Computed values

formula	system	method	remark	result
Si(100)-(2×1), with one Br on each dimer atom	etch step (*Si)2SiBr2 → the surface without it + SiBr2(g) (SiBr2 leaving; once the site has reacted with 1 Br2), 1.18 nm² cell	transition-state theory on rev-vdW-DF2//r2SCAN+rVV10	r2SCAN+rVV10 missed its lab check on barriers; includes the strain of a crowded layer; one ligand starts as a bridge to another atom; other bonds change too	decimal logarithm of the rate constant for surmounting the barrier (s⁻¹) at T = 25 °C -2.8; decimal logarithm of the rate constant for surmounting the barrier (s⁻¹) at T = 250 °C 4.0; decimal logarithm of the rate constant for surmounting the barrier (s⁻¹) at T = 600 °C 7.6
(0001)-oriented α-Al2O3 with a hydroxylated surface, 15.3 bridge-bonded OH per nm²	reaction O-AlEt2* + O3 → O-AlEt(CH2CH2-OOOH)* (oxidant's insertion; following O-H* + AlEt3 → O-AlEt2* + C2H6; the grafted Al is bonded to one O and one OH of the surface), surface supercell of 1.37 nm²	transition-state theory on r2SCAN+rVV10	not checked against measurements; a barrierless path may exist; a lower path may exist; its electronic state is in doubt; one determinant describes ozone poorly	log₁₀ of the first-order rate constant for reaction from the adsorbed state, in s⁻¹, at 100 °C 10.6; log₁₀ of the first-order rate constant for reaction from the adsorbed state, in s⁻¹, at 200 °C 10.9; log₁₀ of the first-order rate constant for reaction from the adsorbed state, in s⁻¹, at 300 °C 11.0; log₁₀ of the first-order rate constant for reaction from the adsorbed state, in s⁻¹, at 400 °C 11.2
bare Al(111) surface	reaction GeH4 → GeH3* + H* (dissociative adsorption), surface supercell of 1.10 nm²	transition-state theory on r2SCAN+rVV10	this method missed its lab check on barriers	log₁₀ of the first-order rate constant for reaction from the adsorbed state, in s⁻¹, at 300 °C 6.8; log₁₀ of the first-order rate constant for reaction from the adsorbed state, in s⁻¹, at 400 °C 7.6
Re(0001) bearing 3.8 terrace F per nm²	etch step *ReF4 + *F → ReF5(g) (the Re is an adatom, and takes F from the terrace), cell area 1.05 nm²	transition-state theory on r2SCAN+rVV10	not checked against measurements; the products lie above the transition state	decimal logarithm of the rate constant for surmounting the barrier (s⁻¹) at T = 25 °C -5.1; decimal logarithm of the rate constant for surmounting the barrier (s⁻¹) at T = 250 °C 2.2; decimal logarithm of the rate constant for surmounting the barrier (s⁻¹) at T = 600 °C 6.1
(101) surface of α-cristobalite SiO2 with 4.9 Q³ silanols per nm²	reaction O-AlMe2* + tBuOH → O-AlMe(OtBu)* + CH4 (co-reactant's ligand exchange; following O-H* + AlMe3 → O-AlMe2* + CH4; the grafted Al is bonded to one O and one OH of the surface), simulation cell of area 1.63 nm²	transition-state theory on HSE06-D3(BJ)//r2SCAN+rVV10	r2SCAN+rVV10 missed its lab check on barriers	log10 of the first-order rate constant in s⁻¹ for barrier crossing from the adsorbed state at 100 °C 2.1; log10 of the first-order rate constant in s⁻¹ for barrier crossing from the adsorbed state at 200 °C 4.3; log10 of the first-order rate constant in s⁻¹ for barrier crossing from the adsorbed state at 300 °C 5.7; log10 of the first-order rate constant in s⁻¹ for barrier crossing from the adsorbed state at 400 °C 6.8
bare Pt(111) surface	reaction WF5* → WF4* + F* (further dissociation; following WF6 → WF5* + F*; the grafted W is bonded to one Pt of the surface), surface supercell of 1.07 nm²	transition-state theory on r2SCAN+rVV10	not checked against measurements; its electronic state is in doubt	decadic logarithm of the kinetic constant for passing over the barrier, k in s⁻¹, at 100 °C 1.1; decadic logarithm of the kinetic constant for passing over the barrier, k in s⁻¹, at 200 °C 3.4; decadic logarithm of the kinetic constant for passing over the barrier, k in s⁻¹, at 300 °C 4.9; decadic logarithm of the kinetic constant for passing over the barrier, k in s⁻¹, at 400 °C 6.0
fluorinated wurtzite ZnO(10-10), with 11.9 F per nm²	ligand transfer F* + Ga(NMe2)3 → NMe2* + GaF(NMe2)2, which hands NMe2 to a top Zn atom (originally bonded to 4 F and 1 O), 1.34 nm² cell	transition-state theory on rev-vdW-DF2//r2SCAN+rVV10	r2SCAN+rVV10 missed its lab check on barriers; a higher saddle may lie on the way; its electronic state is in doubt; the path was followed in a higher electronic state; the surface is metastable, as it has a lower form	log10 of the first-order rate constant in s⁻¹ for reaction of the adsorbed reactant at 150 °C -5.0; log10 of the first-order rate constant in s⁻¹ for reaction of the adsorbed reactant at 250 °C -1.4; log10 of the first-order rate constant in s⁻¹ for reaction of the adsorbed reactant at 350 °C 0.9
ScF3(100) at its fivefold site	ligand transfer F* + BBr3 → Br* + BFBr2, which hands Br to a top Sc atom (originally bonded to 5 F), 1.62 nm² cell	transition-state theory on r2SCAN+rVV10	this method missed its lab check on barriers; a higher saddle may lie on the way; a lower path may exist; the products lie above the transition state; the saddle covers only a later part of the step	log10 of the first-order rate constant in s⁻¹ for reaction of the adsorbed reactant at 150 °C 9.7; log10 of the first-order rate constant in s⁻¹ for reaction of the adsorbed reactant at 250 °C 10.3; log10 of the first-order rate constant in s⁻¹ for reaction of the adsorbed reactant at 350 °C 10.7
uncovered Ge(100)-p(2×2) with buckled surface dimers	reaction SiH(NMe2)3 → SiH(NMe2)2* + NMe2* (dissociative adsorption), surface supercell of 1.28 nm²	transition-state theory on r2SCAN+rVV10	this method missed its lab check on barriers; a higher saddle may lie on the way	log₁₀ of the first-order rate constant for reaction from the adsorbed state, in s⁻¹, at 100 °C -0.3; log₁₀ of the first-order rate constant for reaction from the adsorbed state, in s⁻¹, at 200 °C 2.5; log₁₀ of the first-order rate constant for reaction from the adsorbed state, in s⁻¹, at 300 °C 4.3; log₁₀ of the first-order rate constant for reaction from the adsorbed state, in s⁻¹, at 400 °C 5.5
amorphous HfO2 with 6.7 OH per nm²	reaction O-Hf(C5H5)(NMe2)2* + H2O → O-Hf(C5H5)(NMe2)(OH)* + HNMe2 (co-reactant's ligand exchange; following O-H* + HfCp(NMe2)3 → O-Hf(C5H5)(NMe2)2* + HNMe2; the grafted Hf is bonded to one O and one OH of the surface), 1.19 nm² cell	transition-state theory on ωB97M-V//r2SCAN+rVV10	r2SCAN+rVV10 missed its lab check on barriers; a higher saddle may lie on the way; one patch of a glass that a learned potential made; the barrier may be largely the molecule's release from another site	log₁₀ of the first-order rate constant for reaction from the adsorbed state, in s⁻¹, at 400 °C 6.6
NH2/H-terminated GaN(10-10), with one NH2 per surface Ga and one H per surface N	reaction N-H* + Ga(NMe2)3 → N-Ga(NMe2)2* + HNMe2 (first ligand exchange), surface supercell of 0.99 nm²	transition-state theory on HSE06-D3(BJ)//r2SCAN+rVV10	r2SCAN+rVV10 missed its lab check on barriers; the products lie above the transition state	log₁₀ of the first-order rate constant for reaction from the adsorbed state, in s⁻¹, at 100 °C 3.9; log₁₀ of the first-order rate constant for reaction from the adsorbed state, in s⁻¹, at 200 °C 5.8; log₁₀ of the first-order rate constant for reaction from the adsorbed state, in s⁻¹, at 300 °C 7.1; log₁₀ of the first-order rate constant for reaction from the adsorbed state, in s⁻¹, at 400 °C 8.0
Si0.5Ge0.5(100), with OH on each dimer's Si and H on its Ge, on alternate sides of the row	etch step (*Ge)2(*GeH)Si(OH) + HF(g) + HF(g) → (*Ge)(*GeH)SiF(OH) + *GeH + HF(g) (HF breaking the Si-Ge back bond, with a second HF as the proton's relay), at the Si that starts bonded to O at 1.66, Ge at 2.39, Ge at 2.39 and Ge at 2.46 Å, whose 2.39 Å bond breaks, 1.22 nm² cell	transition-state theory on RPBE//r2SCAN+rVV10	r2SCAN+rVV10 missed its lab check on barriers; one random arrangement of the alloy	base-10 logarithm of the first-order rate constant in s⁻¹ for reaction of the adsorbed reactant at 25 °C -11.1; base-10 logarithm of the first-order rate constant in s⁻¹ for reaction of the adsorbed reactant at 250 °C -0.9; base-10 logarithm of the first-order rate constant in s⁻¹ for reaction of the adsorbed reactant at 600 °C 4.5
otherwise clean InP(110)	reaction AsHC(CH3)3* → AsH* + H* + CH2C(CH3)2(g) (β-hydride elimination; the group's β H atom goes to a surface P atom that is bonded to its site) at two bonded surface atoms (In-AsHC(CH3)3 and P-H), 1.47 nm² cell	transition-state theory on RPBE//r2SCAN+rVV10	not checked against measurements; a lower path may exist	decadic logarithm of the kinetic constant for passing over the barrier, k in s⁻¹, at 400 °C -1.6; decadic logarithm of the kinetic constant for passing over the barrier, k in s⁻¹, at 550 °C 1.4; decadic logarithm of the kinetic constant for passing over the barrier, k in s⁻¹, at 700 °C 3.4
β-Si3N4(0001) with 6.0 NH2 and 6.0 NH per nm²	reaction N-H* + Si(NCO)4 → N-Si(NCO)3* + HNCO (first ligand exchange), 1.50 nm² cell	transition-state theory on HSE06-D3(BJ)//r2SCAN+rVV10	r2SCAN+rVV10 missed its lab check on barriers	log10 of the first-order rate constant in s⁻¹ for barrier crossing from the adsorbed state at 300 °C 10.2; log10 of the first-order rate constant in s⁻¹ for barrier crossing from the adsorbed state at 400 °C 10.6
otherwise H-covered Si0.75Ge0.25(001)-2×1, strained to the lattice of Si (−1.0%)	reaction Cl* + H* → HCl(g) (recombinative desorption) at neighbouring atoms of two dimers in one row (Si-Cl and Ge-H), 2.36 nm² cell	transition-state theory on r2SCAN+rVV10	this method missed its lab check on barriers; a lower path may exist; one random arrangement of the alloy; the saddle may be that of another motion	decadic logarithm of the kinetic constant for passing over the barrier, k in s⁻¹, at 400 °C -6.4; decadic logarithm of the kinetic constant for passing over the barrier, k in s⁻¹, at 600 °C -1.6; decadic logarithm of the kinetic constant for passing over the barrier, k in s⁻¹, at 800 °C 1.5; decadic logarithm of the kinetic constant for passing over the barrier, k in s⁻¹, at 1000 °C 3.6
otherwise bare GaAs(110)	reaction C2H5* + H* → C2H6(g) (recombinative desorption) at two top atoms that face each other across a trough (Ga-C2H5 and As-H), surface supercell of 1.35 nm²	transition-state theory on RPBE//r2SCAN+rVV10	r2SCAN+rVV10 missed its lab check on barriers	decadic logarithm of the kinetic constant for passing over the barrier, k in s⁻¹, at 400 °C 4.9; decadic logarithm of the kinetic constant for passing over the barrier, k in s⁻¹, at 550 °C 6.3; decadic logarithm of the kinetic constant for passing over the barrier, k in s⁻¹, at 700 °C 7.3